First-principles data

r2SCAN gives Ba2SrAl2N4 [Fmmm] a volume per atom of 17.2 A^3/atom. r2SCAN+rVV10 gives SiTeS4 [I4/mcm] a volume per atom of 24.3 A^3/atom. r2SCAN+rVV10 gives CsBaBi [Pnma] a modulus of elasticity in shear of 7 GPa and a Young modulus of 19 GPa. r2SCAN gives HfZr2O6 [Pca21] a D_calc of 7.46 g/cm^3, an E_hull (compound itself excluded from the hull) of 18 meV per atom and a cohesion energy of 7.61 eV/atom.